Calculated properties

r²SCAN, harmonic gives Nb3AlC2 in P63/mmc (element: Al) a single-axis r.m.s. atomic displacement √⟨u²⟩ of Al at T = 298 K (r2SCAN meta-GGA) of 0.082 Å.
DFT (r2SCAN) gives barium zinc tungstate in Fm-3m, No. 225 a crystal density of 7.67 g/cm³, an E_hull (compound itself excluded from the hull) of -17 meV atom⁻¹ and an E_coh per atom of 5.76 eV per atom.
revTPSS gives Al5Ni2Ho in Immm, No. 71 a V/N of 15.9 Å³/atom.
DFT (r2SCAN) predicts that NpAsTe(001) surface in P2_1/m, No. 11 has a DFT-r2SCAN CO adsorption energy of -0.57 eV, an E_ads(C) from r2SCAN of 4.96 eV and an E_ads(C) − E_ads(CO) (r²SCAN) of 5.53 eV.